{"formula": "initially bare wurtzite ZnO(10-10) with 4.5 O per 100 Å² each replaced by 2 Cl", "case": "reaction O(surface) + Cl2(g) → 2 Cl(surface) + 1/2 O2(g), cell area 1.34 nm²", "xc": "rev-vdW-DF2//r2SCAN+rVV10", "remark": "not checked against measurements; a rebuilt layer, which a real surface needn't reach", "mean energy of reaction for building up this coverage from zero [eV]": -1.45}
{"formula": "Si0.5Ge0.5(100), with OH on each dimer's Si and H on its Ge, on alternate sides of the row, after replacing 3.3 OH per nm² by F", "case": "reaction OH(surface) + HF(g) → F(surface) + H2O(g), cell area 1.23 nm²", "xc": "r2SCAN+rVV10", "remark": "this method missed its lab check on metals; one random arrangement of the alloy", "mean energy of reaction for building up this coverage from zero [eV]": -0.40, "average ΔE of reaction over the coverage range from 2.4 per nm² to the present coverage [eV]": -0.39}
{"formula": "β-phase Si3N4(0001) with 6.0 nm⁻² NH2 and 6.0 nm⁻² NH, with 4.0 nm⁻² NH2 exchanged for Br", "case": "reaction NH2(surface) + HBr(g) → Br(surface) + NH3(g), cell area 1.50 nm²", "xc": "RPBE//r2SCAN+rVV10", "remark": "not checked against measurements", "mean energy of reaction for building up this coverage from zero [eV]": -0.33, "average ΔE of reaction over the coverage range from 2.0 per nm² to the present coverage [eV]": -0.25}
{"formula": "HF-adsorbed MgO(100) (surface density 8.5 HF nm⁻², no preadsorbed species)", "case": "reaction HF(g) → HF(surface, split or whole), cell area 1.41 nm²", "xc": "rev-vdW-DF2//r2SCAN+rVV10", "remark": "not checked against measurements; a rebuilt layer, which a real surface needn't reach", "mean energy of reaction for building up this coverage from zero [eV]": -1.67, "average ΔE of reaction over the coverage range from 5.7 per nm² to the present coverage [eV]": -1.52}
{"formula": "initially bare amorphous Al2O3 surface after substitution of 2 F for each of 2.7 O atoms per nm²", "case": "reaction O(surface) + 2 HF(g) → 2 F(surface) + H2O(g), cell area 1.11 nm²", "xc": "r2SCAN+rVV10", "remark": "not checked against measurements; a rebuilt layer, which a real surface needn't reach; one patch of a glass that a learned potential made; the slab may be too thin", "mean energy of reaction for building up this coverage from zero [eV]": -2.56, "average ΔE of reaction over the coverage range from 0.9 per nm² to the present coverage [eV]": -2.21}
{"formula": "initially bare CoSi2(111), ending in a Si-Co-Si trilayer, after adsorbing 12.8 F per nm²", "case": "reaction F(g) → F(surface), 1.10 nm² cell", "xc": "rev-vdW-DF2//r2SCAN+rVV10", "remark": "not checked against measurements; a rebuilt layer, which a real surface needn't reach", "mean energy of reaction for building up this coverage from zero [eV]": -5.19}
{"formula": "RuAl (110) surface, bare before adsorption, with 12.0 × 10¹⁴ I atoms/cm² adsorbed", "case": "reaction HI(g) → I(surface) + 1/2 H2(g), cell area 1.00 nm²", "xc": "RPBE//r2SCAN+rVV10", "remark": "r2SCAN+rVV10 missed its lab check; a rebuilt layer, which a real surface needn't reach; r2SCAN+rVV10's magnetism here may be an artefact", "mean energy of reaction for building up this coverage from zero [eV]": -0.62}
{"formula": "initially clean Ru(0001) after adsorption of 4.0 N atoms per nm²", "case": "reaction N(g) → N(surface), cell area 0.76 nm²", "xc": "RPBE//r2SCAN+rVV10", "remark": "r2SCAN+rVV10 missed its lab check", "mean energy of reaction for building up this coverage from zero [eV]": -5.69}
{"formula": "clean rutile SnO2(110) surface after O → 2 Cl exchange at 2.3 O sites per nm²", "case": "reaction O(surface) + Cl2(g) → 2 Cl(surface) + 1/2 O2(g), cell area 1.29 nm²", "xc": "HSE06//r2SCAN+rVV10", "remark": "not checked against measurements; sensitive to the slab's thickness", "mean energy of reaction for building up this coverage from zero [eV]": -1.30}
{"formula": "InGaZnO4 (amorphous, OH-terminated, rearranged) with Br substituted for OH at an areal density of 5.2 nm⁻²", "case": "reaction OH(surface) + HBr(g) → Br(surface) + H2O(g), cell area 1.16 nm²", "xc": "(RPA+rSE)@PBEsol//r2SCAN+rVV10", "remark": "not checked against measurements; a rebuilt layer, which a real surface needn't reach; one patch of a glass that a learned potential made", "mean energy of reaction for building up this coverage from zero [eV]": -0.54}
{"formula": "initially bare m-ZrO2(-111) after substitution of 1.5 O/nm² by 2 Br per O removed", "case": "reaction O(surface) + 2 HBr(g) → 2 Br(surface) + H2O(g), cell area 1.33 nm²", "xc": "r2SCAN+rVV10", "remark": "not checked against measurements", "mean energy of reaction for building up this coverage from zero [eV]": -2.41, "average ΔE of reaction over the coverage range from 0.8 per nm² to the present coverage [eV]": -2.28}
{"formula": "H-covered diamond(100) at 11.9 H atoms/nm², starting from the clean (2×1) symmetric-dimer surface", "case": "reaction 1/2 H2(g) → H(surface), cell area 1.01 nm²", "xc": "r2SCAN+rVV10", "remark": "this method missed its lab check on metals; r2SCAN+rVV10's magnetism here may be an artefact", "mean energy of reaction for building up this coverage from zero [eV]": -2.03, "average ΔE of reaction over the coverage range from 7.9 per nm² to the present coverage [eV]": -1.96}
{"formula": "clean rutile TiO2(110) surface after O → 2 Cl exchange at 5.2 O sites per nm²", "case": "reaction O(surface) + Cl2(g) → 2 Cl(surface) + 1/2 O2(g), cell area 1.15 nm²", "xc": "r2SCAN+rVV10", "remark": "not checked against measurements; a rebuilt layer, which a real surface needn't reach; sensitive to the slab's thickness", "mean energy of reaction for building up this coverage from zero [eV]": -0.08}
{"formula": "initially bare C-type (bixbyite) In2O3(111) after HBr adsorption to a surface coverage of 6.8 per square nanometer", "case": "reaction HBr(g) → HBr(surface, split or whole), cell area 1.78 nm²", "xc": "rev-vdW-DF2//r2SCAN+rVV10", "remark": "not checked against measurements; a rebuilt layer, which a real surface needn't reach", "mean energy of reaction for building up this coverage from zero [eV]": -1.63, "average ΔE of reaction over the coverage range from 5.1 per nm² to the present coverage [eV]": -1.29}
{"formula": "H-saturated Si(111) (one H bonded to each top Si atom) after 10.4 H per nm² has been adsorbed", "case": "reaction 1/2 H2(g) → H(surface), cell area 1.15 nm²", "xc": "r2SCAN+rVV10", "remark": "this method missed its lab check on metals; a rebuilt layer, which a real surface needn't reach", "mean energy of reaction for building up this coverage from zero [eV]": 0.10, "average ΔE of reaction over the coverage range from 6.9 per nm² to the present coverage [eV]": 0.05}
{"formula": "originally adsorbate-free amorphous HfO2 following an uptake of 15.1 HCl per nm²", "case": "reaction HCl(g) → HCl(surface, split or whole), cell area 1.20 nm²", "xc": "rev-vdW-DF2//r2SCAN+rVV10", "remark": "not checked against measurements; a rebuilt layer, which a real surface needn't reach; one patch of a glass that a learned potential made", "mean energy of reaction for building up this coverage from zero [eV]": -0.90, "average ΔE of reaction over the coverage range from 10.0 per nm² to the present coverage [eV]": -0.67}